First-principles data

DFT (PBEsol) predicts that the band of the Si-O stretch of OH bonded to Si (one mode per cell) at the reacting site after the step O-HfCl3* + MeOH → O-HfCl2(OMe)* + HCl (earlier: HfCl4 binds at O-H and loses Cl as HCl) on hydroxylated α-cristobalite SiO2(101) (single silanols, 4.9 OH/nm²) (1.6 nm² surface cell) (remark: not checked against measurements; the product may have lower forms; rough, from few k-points) has an IR intensity per cell summed over both in-plane directions of 130 km/mol. DFT (PBEsol) gives the band of the bend of OH bonded to two Hf (the lower in wavenumber of 2 such; one mode per cell) at the reacting site before the step N-H* + SiMe3(NMe2) → N-SiMe3* + HNMe2 on aminated monoclinic-phase HfO2(001) surface with 3.8 nm⁻² bridging NH2 plus 3.8 nm⁻² bridging OH (1.1 nm² surface cell) (remark: not checked against measurements; rough, from few k-points) an IR intensity per cell summed over both in-plane directions of 83 km/mol. rev-vdW-DF2 predicts that the band of the C-O stretch of O bonded to C and Ru (one mode per cell) at the reacting site after the step CoCp(CO)2 → Co(C5H5)(CO)* + CO* on pristine Ru(0001) slab (1.0 nm² surface cell) (remark: not checked against measurements; the product may have lower forms) has an IR intensity per cell with the field normal to the surface of 12 km/mol. rev-vdW-DF2 gives the band of the bend of SiH bonded to two Si (mixed with the bend of H bonded to two Si; the lower in wavenumber of 2 such; one mode per cell) at the reacting site after the step Cl* + H* → HCl(g) (with both atoms from the first of two neighbouring top atoms that aren't dimerised (SiH-Cl and SiH-H); each site atom also has an outer H) on Si(001)-(2×1) surface terminated with hydrogen except at the reaction site (2.4 nm² surface cell) (remark: not checked against measurements; the product may have lower forms) an IR intensity per cell with the field normal to the surface of 0.1 km/mol. r2SCAN+rVV10 gives the band of the rock of NH2 bonded to Si (mixed with the bend of NH bonded to two Si; the lower in wavenumber of 2 such; one mode per cell) at the reacting site before the step N-MoF5* + NH3 → N-MoF4(NH2)* + HF (earlier: MoF6 binds at N-H and loses F as HF; one surface proton had also moved) on β-Si3N4(0001) with NH2 and NH coverages of 6.0 and 6.0 nm⁻² (1.5 nm² surface cell) (remark: not checked against measurements) an IR intensity per cell with the field normal to the surface of 0.5 km/mol.